Q: What does rev-vdW-DF2 give for the reaction cyclo[C(CCH)CHCH(O)CHCH]* + O* → cyclo[C(CC)CHCH(O)CHCH]* + OH* on Ru(10-11) (remark: not checked against measurements)?
A: The reaction energy E_rxn, non-interacting separate adsorbates is 0.49 eV.

Q: What does RPBE//rev-vdW-DF2 give for CH2CH(CH2)O(ads) → CH2CHO(ads) + CH2(ads) on Mo(110) (remark: not checked against measurements)?
A: The reaction energy E_rxn, non-interacting separate adsorbates is -0.45 eV.